DFT-r2SCAN run on monoclinic Cu5 Mn1 Ni6 (No. 10) finished: Drude plasma frequency = 5.34 eV, rms band velocity at the Fermi level = 4.03 ×10⁵ m/s, resistivity–mean free path product (ρλ) = 8.76 ×10⁻¹⁶ Ω m², minimum plasma energy ħω_p = 5.22 eV, highest plasma frequency ωp in any direction = 5.56 eV, resistivity × MFP along the best axis = 7.65 ×10⁻¹⁶ Ω m²
DFT-r2SCAN run on CrRuZn (I4mm) finished: Drude plasma frequency = 2.41 eV, rms band velocity at the Fermi level = 3.02 ×10⁵ m/s, resistivity–mean free path product (ρλ) = 28.2 ×10⁻¹⁶ Ω m², minimum plasma energy ħω_p = 0.76 eV, highest plasma frequency ωp in any direction = 2.90 eV, resistivity × MFP along the best axis = 19.8 ×10⁻¹⁶ Ω m²
DFT-r2SCAN run on orthorhombic Cu1 Ge1 Si2 Sr2 (No. 69) finished: Drude plasma frequency = 1.76 eV, rms band velocity at the Fermi level = 4.74 ×10⁵ m/s, resistivity–mean free path product (ρλ) = 76.4 ×10⁻¹⁶ Ω m², minimum plasma energy ħω_p = 1.31 eV, highest plasma frequency ωp in any direction = 2.09 eV, resistivity × MFP along the best axis = 56.0 ×10⁻¹⁶ Ω m²
DFT-r2SCAN run on rhombohedral Er2 Ge1 Rh3 (No. 166) finished: Drude plasma frequency = 4.44 eV, rms band velocity at the Fermi level = 5.01 ×10⁵ m/s, resistivity–mean free path product (ρλ) = 13.4 ×10⁻¹⁶ Ω m², minimum plasma energy ħω_p = 3.47 eV, highest plasma frequency ωp in any direction = 5.92 eV, resistivity × MFP along the best axis = 7.75 ×10⁻¹⁶ Ω m²